Computed values

wurtzite GaN (P63mc), Fe on Ga's site next to O on N's site, charge +1, spin 5/2, about Cs symmetry, nucleus: Ga with 4 N at 1.94 to 1.95 Å, 3.2 Å from the atom with the most spin, mean of 2 alike; PBEsol on HSE06 geometries; nuclear quadrupole coupling constant (NQCC) of gallium-69: -4.36 MHz; N↑ − N↓ in the atom's Voronoi cell: 0.016 electrons
β-gallium oxide (C2/m, monoclinic), pair made of a substitutional zinc impurity at the gallium site and a substitutional indium impurity at the gallium site (ZnGa–InGa), charge 0, spin 1/2, on the Ga site with 4 O at a mean 1.84 Å and the Ga site with 6 O at a mean 2.00 Å, about Cs symmetry, nucleus: Ga with 4 O at 1.83 to 1.87 Å, 4.44 Å from the atom with the most spin, mean of 2 alike; PBEsol on HSE06 geometries (remark: the sign means little, as η is near 1); nuclear quadrupole coupling constant (NQCC) of gallium-69: -14.3 MHz